Simulation summary

Within PET-OMAD-S+D3(BJ) (machine-learned potential), tetragonal Na2ZnSiSe4 (space group No. 82) (under 2 GPa pressure) (remark: doubtful: it relaxed to a cell whose proportions differ from the given one's by over 8%) is found to have a volume per atom of 21.9 Å³/atom. Within HSE06, Mg4SiGe3N8 (space group P-4) is found to have a volume per atom of 11.4 Å³/atom.